DFT results

crystal, symmetry, system, theory, calculated largest gap near EF [eV], calculated energy separation between the highest filled and lowest empty states [eV], measured
Ge3S2Se, "P21/m, #11", "Cl at the S position (ClS) (site 2 of 2), 1-in-8 replacement", LDA, 0.275, 0.000, -
Zn3Se2Te, "I-4m2, #119", -, LDA, 0.836, 0.836, -
ordered Ga2.5Al0.5N2P, "R3, #146", -, GW (G₀W₀@r2SCAN), 1.563, 1.563, -
Ga5As3Sb2, I-4m2, "neutral Ga-on-As antisite (site 1 of 2), 30-atom cell", HSE06, 0.550, 0.000, "GaAs0.6Sb0.4 (alloy, F-43m): band gap = 0.95 eV (298 K, E0 transition; flash-evaporated films and bulk samples, optical measurement)"